Computed values

* BaZn2As2 [Pnma], +1.5% uniaxial strain along [100]: LDA distance from arsenic to the furthest atom in its first coordination sphere 2.564 Å, mean transverse normal strain -0.424 %
* As4S4TeSe [Imm2], +1.5% uniaxial strain along [100]: r2SCAN+D3(BJ) distance from arsenic to the furthest atom in its first coordination sphere 2.499 Å, mean transverse normal strain 0.040 %